DFT results

Within HSE06 on r2SCAN geometries, a Ga atom (bonded to 4 O at 1.78 to 1.92 Å) in amorphous InGaZnO4 of low density (5.53 g/cm³) (defect-free, quenched sample 4) (remark: such values missed their lab check; a learned potential made the glass) is found to have a quadrupole coupling C_Q of ⁷¹Ga of -27.8 MHz.